{"formula": "neutral He atom interacting with a neutral Cs atom in vacuum", "case": "lowest-lying state found, classical elastic scattering, repulsive part of the interaction, Cs initially at rest, vs. He lab kinetic energy", "xc": "scalar-relativistic r2SCAN", "remark": "not checked against measurements", "nuclear stopping cross section (at 103 eV) [eV Å²]": 12.1, "nuclear stopping cross section (at 309 eV) [eV Å²]": 17.7, "nuclear stopping cross section (at 1030 eV) [eV Å²]": 22.9, "nuclear stopping cross section (at 3090 eV) [eV Å²]": 25.6}
{"formula": "gas-phase reaction Ti(C5Me5)(OMe)3 + HF → Ti(C5Me5)F(OMe)2 + MeOH", "xc": "transition-state theory on ωB97M-V//PBE0-D3(BJ)", "remark": "not checked against measurements; the reactants first form a complex; the barrier from the reactants' complex may be much higher", "log10 of the rate per molecule in s⁻¹ under 100 Pa of the co-reactant (200 °C)": 4.4, "log10 of the rate per molecule in s⁻¹ under 100 Pa of the co-reactant (300 °C)": 4.0, "log10 of the rate per molecule in s⁻¹ under 100 Pa of the co-reactant (400 °C)": 3.7}
{"formula": "gaseous Mg(iBu)2", "xc": "PBE0-D3(BJ)", "Mg-C distance (centre to ligand) [Å]": 2.110, "intrinsic atomic orbital charge on the central Mg [e]": 1.33, "Bader charge on the central Mg [e]": 1.53}
{"formula": "gas-phase decomposition of the ZrF₂(OH)₂⁻ anion to OH⁻ and neutral ZrF₂(OH)", "xc": "ωB97M-V//ωB97X-D3(BJ)", "remark": "not checked against measurements; the ion is at best metastable; a dipole-bound anion wouldn't show in this basis", "dissociation energy at 0 K [eV]": 3.65}
{"formula": "gas-phase reaction Hf(CH3O)(MeCp)2(CH3) + B(OH)(OSiH3)2 → Hf(OB(OSiH3)2)(MeCp)2(CH3) + CH3OH", "case": "second reactant: a molecular model of boron's hydroxyl; surface modeled: silica", "xc": "transition-state theory with Eckart tunneling on r2SCAN-D4//ωB97X-D3(BJ)", "remark": "not checked against measurements; overstated, as the saddle lies below the reactants", "log10 of the rate constant in cm³ molecule⁻¹ s⁻¹ (100 °C, high-pressure limit)": -16.6, "log10 of the rate constant in cm³ molecule⁻¹ s⁻¹ (200 °C, high-pressure limit)": -16.8, "log10 of the rate constant in cm³ molecule⁻¹ s⁻¹ (300 °C, high-pressure limit)": -16.9, "log10 of the rate constant in cm³ molecule⁻¹ s⁻¹ (400 °C, high-pressure limit)": -17.0}
{"formula": "B diffusion along the Σ3 (111)[1-10] symmetric tilt grain boundary in bcc W", "xc": "PBEsol", "remark": "the same calculation in r2SCAN missed its lab check", "segregation energy from its most stable site in bulk W (negative if bound) [eV]": -3.51}
{"formula": "[Pd(C₂H₃O₂)(H₂O)₃]⁺ dissolved in water", "case": "square planar, singlet, ligand bound by 1 carboxyl O; ligand, in any protonation state: acetate", "xc": "B3LYP-D4/C-PCM with no outer waters", "O-H bond length of the most positive H [Å]": 0.975, "zero-point energy [kJ/mol]": 334.4, "coordination number of Pd": 4}
{"formula": "oxygen vacancy (V_O) close to the interface between amorphous HfO₂ and amorphous Al₂O₃", "case": "1.9 Å into the amorphous Al2O3 from interface 1, total charge 0, reaction: the O vacancy + H2 → 2 H on its cations", "xc": "r2SCAN+rVV10", "remark": "one path at one site in one model; not checked against measurements", "energy of the initial state relative to the neutral site alone and H2 in the gas [eV]": -0.29, "energy of the transition state relative to the neutral site alone and H2 in the gas [eV]": 0.50, "energy of the final state relative to the neutral site alone and H2 in the gas [eV]": -1.53}
{"formula": "GeSe₂ in the amorphous state", "case": "reaction Se-Se + HF → Se-F + H-Se of one molecule with one Se-Se bond, at one 2.36 Å bond picked as typical, with the attacked Se bonded to 1 Se and 1 Ge, and the leaving Se to 1 Ge and 1 Se at an angle of 98° to the bond, at the transition state", "xc": "r2SCAN+rVV10", "remark": "a learned potential made the glass; the attacked bond doesn't fully break; a higher saddle may lie on the way", "Bader charge of the attacked Se [e]": 0.19, "Bader charge of the leaving Se [e]": -0.04, "Bader charge of the molecule's F [e]": -0.69, "Bader charge of the transferred H [e]": 0.02}
{"formula": "bare GaAs(111)B-(2×2)", "case": "reaction PH3(g) → PH2* + H* (dissociative adsorption) at two atoms of one trimer (bare As and bare As), lateral cell area of 1.66 nm²", "xc": "rev-vdW-DF2//r2SCAN+rVV10", "remark": "r2SCAN+rVV10 missed its lab check on barriers", "activation barrier (from the adsorbed state) [eV]": 1.47, "transition-state energy (relative to the separated reactants) [eV]": 1.24, "reverse barrier [eV]": 1.22, "overall barrier (largest rise from any state to a later one) [eV]": 1.47}
{"formula": "a free-standing (011) film of 8 cation layers cut from polar orthorhombic (Pca21) Hf0.5Zr0.5O2", "case": "polar axis c, Hf and Zr in alternate planes, at -1.5% biaxial strain, bare, faces named by its polarization as cut", "xc": "r2SCAN+rVV10", "remark": "not checked against measurements; the film left that phase as it relaxed, and what it became depends on the search", "mean bond length in cation layer 1 (counted from the polarization's positive face) [Å]": 2.104, "mean bond length in cation layer 2 (counted from the polarization's positive face) [Å]": 2.131, "mean bond length in cation layer 3 (counted from the polarization's positive face) [Å]": 2.116, "mean bond length in cation layer 4 (counted from the polarization's positive face) [Å]": 2.123, "mean bond length in cation layer 5 (counted from the polarization's positive face) [Å]": 2.123, "mean bond length in cation layer 6 (counted from the polarization's positive face) [Å]": 2.116}
{"formula": "gaseous VCl3I", "case": "name: trichloroiodovanadium", "xc": "ωB97X-D3(BJ)", "V-Cl distance (center to ligand) [Å]": 2.119, "V-I distance [Å]": 2.458, "smallest Cl-V-Cl angle [degrees]": 107, "largest Cl-V-Cl angle [degrees]": 113, "smallest Cl-V-I angle [degrees]": 107, "largest Cl-V-I angle [degrees]": 109}
{"formula": "a-In-Ga-Zn-O (In:Ga:Zn = 2:1:2) containing an H_i defect", "case": "averaged over sites", "xc": "HISS + transition-state theory with r2SCAN prefactors", "remark": "a learned potential made the glass; not checked against measurements; in r2SCAN it would probably ionise first at some sites", "log10 of the lowest-barrier hop's rate per second (charge -1, H moves among the metals, at 100 °C)": 0.7, "log10 of the lowest-barrier hop's rate per second (charge -1, H moves among the metals, at 250 °C)": 4.3, "log10 of the lowest-barrier hop's rate per second (charge -1, H moves among the metals, at 400 °C)": 6.3}
{"formula": "amorphous phase of In-Ga-Zn-O with 2:2:1 cation stoichiometry", "case": "In atom (with a share of the trapped electrons; neighbours O at 2.11, 2.13 and 2.18 Å; nearest metal In at 2.87 Å; 6.32 Å from the defect) at interstitial H (charge -1; as a hydroxyl; nearest metals Ga at 2.6 Å, In at 2.6 Å, Ga at 2.6 Å, In at 2.7 Å and Ga at 3.1 Å)", "xc": "LAK on r2SCAN geometries", "remark": "such values missed their lab check, which had only other elements; a learned potential made the glass; it may ionize in a larger cell; metals trap two of the electrons, and in HSE06 such forms are almost never as stable as charge +1", "quadrupole coupling C_Q of ¹¹⁵In [MHz]": -301, "field-gradient asymmetry η": 0.11}
{"formula": "W–O bond cleavage in WO₂(OH)-OWO₂OH (a cluster model of WO₃) by H₂O₂ in aqueous solution with the reagent's O–O bond left intact", "case": "extra explicit waters: 3, etchant: 1 M, path: new group binds to the metal first", "xc": "PBE0-D3(BJ)/SMD//B3LYP-D4", "remark": "this method missed its lab check; a lower path may exist; the metal has fewer neighbors than in many solids, so may react far more easily than its film; the metal may hold too few waters; ωB97M-V's barriers on metals are below measured ones; forms with a further bridge, which can be much lower, were left out", "Gibbs energy barrier at 25 °C (largest rise from the reactants or any minimum reached first) [kJ/mol]": 51.5, "log10 of the Eyring rate per bond in s⁻¹ (25 °C, 1 mol/L of etchant)": 3.8}
{"formula": "the gas-phase dissociative ionization e⁻ + V(O)Me3 → V(O)Me2⁺ + CH3 + 2 e⁻", "xc": "ωB97M-V//ωB97X-D3(BJ)", "remark": "not checked against measurements", "thermochemical threshold energy at 0 K [eV]": 10.49}
{"formula": "gaseous GaCl2(NC4H8)⁺", "case": "doublet, cation of: dichloro(pyrrolidino)gallium", "xc": "ωB97X-D3(BJ)", "Hirshfeld charge on the Ga atom [e]": 0.64, "Hirshfeld charge on each Cl atom [e]": -0.09, "Hirshfeld charge on the pyrrolidino ligand [e]": 0.54, "Hirshfeld spin population on the Ga atom": 0.04, "Hirshfeld spin population on each Cl atom": 0.00, "Hirshfeld spin population on the pyrrolidino ligand": 0.96}
{"formula": "gas-phase reaction Zr(OMe)3(OtBu) → Zr(OH)(OMe)3 + Me2C=CH2", "xc": "r2SCAN-D4//PBE0-D3(BJ)", "remark": "not checked against measurements", "activation enthalpy at 298 K (one step) [kJ/mol]": 228.5}
{"formula": "AlHMe2 adsorbed on bare TiN(100)", "case": "intact molecule, surface coverage 0.86 nm^-2", "xc": "r2SCAN+rVV10", "shortest bond from adsorbate H to surface Ti [Å]": 1.95, "shortest bond from adsorbate Al to surface N [Å]": 1.92, "largest change in Al-H bond length on adsorption [Å]": 0.085, "largest change in Al-C bond length on adsorption [Å]": 0.037}
{"formula": "zinc blende AlN with B on 6.25% of the cation sites", "case": "stress-free, one quasi-random Al45B3N48 cell", "xc": "HSE06 on r2SCAN+rVV10 geometries", "remark": "this method missed its lab check", "calculated band gap (counting any defect levels) [eV]": 4.5}
{"formula": "low quartz (SiO₂)", "case": "Be dopant on a Si site, charge -1, spin 1/2, about C1 symmetry, nucleus: Si with 4 O at 1.61 to 1.63 Å, 3.51 Å from the atom with the most spin", "xc": "DD-PBE0 on HSE06 geometries", "net spin on the atom (in its Voronoi cell) [electrons]": 0.003}
{"formula": "reaction Al(CH3)2* + CuCl* → Al(CH3)2Cl* + Cu* on Cu(111)", "xc": "harmonic transition-state theory on RPBE//rev-vdW-DF2", "remark": "the path may rise further; a lower minimum lies just before the saddle; only an estimate, as no saddle converged", "log10 of the forward rate constant in s⁻¹ (200 °C, per site at unit coverages)": 12.1, "log10 of the forward rate constant in s⁻¹ (300 °C, per site at unit coverages)": 12.1, "log10 of the forward rate constant in s⁻¹ (400 °C, per site at unit coverages)": 12.1}
{"formula": "O vacancy with added N near the amorphous HfO₂/amorphous InGa₃Zn₂O₈ interface", "case": "0.7 angstroms inside the InGa₃Zn₂O₈ (amorphous) from interface 1", "xc": "HSE06", "remark": "one site in one model; a metastable level; the glass itself may hold the carrier; this method missed its lab check", "transition level above valence band of amorphous InGa3Zn2O8 (0/-1) [eV]": 2.41}
{"formula": "4H-SiC(0001):H (1 H per top Si)", "case": "band of the Si-H stretch of SiH bonded to three C (5 modes per cell) at the reacting site before the step Si-H* + MoO2Cl2 → Si-MoO2Cl* + HCl, A_cell = 1.0 nm²", "xc": "rev-vdW-DF2", "harmonic wavenumber (intensity-weighted mean) [cm-1]": 2119}